DFT results

Sr$_{2}$Ca (space group I4/mmm) by BEEF-vdW (remark: doubtful) -> ⟨v$_{F}$⟩ 2.952 10⁵ m/s
Ti3Te (space group Pm-3m) by HSE (remark: doubtful) -> ⟨v$_{F}$⟩ 3.019 10⁵ m/s
Pd$_{2}$InAl (space group P4/mmm) by GGA-PBEsol (remark: doubtful) -> ⟨v$_{F}$⟩ 8.044 10⁵ m/s
CsCl-type YbIr by N12 -> ⟨v$_{F}$⟩ 9.965 10⁵ m/s
MgInSnBi (space group P4mm) by GGA-PBEsol (remark: doubtful) -> ⟨v$_{F}$⟩ 8.671 10⁵ m/s
Pd2AsTe (space group P-6m2) by optB86b-vdW (remark: doubtful) -> ⟨v$_{F}$⟩ 5.832 10⁵ m/s
Li$_{2}$CdSb (space group Fm-3m) by MS-PBEl (remark: doubtful) -> ⟨v$_{F}$⟩ 9.963 10⁵ m/s
ScNi2Zn (space group P4/mmm) by HSE (remark: doubtful) -> ⟨v$_{F}$⟩ 7.428 10⁵ m/s